Simulation summary

TiCu3 [P4/mmm, tetragonal] was studied in N12-SX, where its computed band gap equals 0.00 eV.